Simulation summary

At the LAK on r²SCAN geometries level, an O atom (bonded to 3 Ga; 2.66 Å from the defect) at an O vacancy holding one H (charge +1; as H on metal; the missing O was bonded to 1 Ga and 3 Zn; nearest metals Ga at 1.9 Å, Zn at 2.1 Å, Zn at 2.7 Å, Zn at 3.3 Å and Zn at 3.4 Å) in amorphous InGaZnO4 with a low mass density of 5.53 g cm⁻³ (remark: such values missed their lab check; a learned potential made the glass) shows an electric quadrupole coupling constant C_Q of the O-17 nucleus of 4.48 MHz.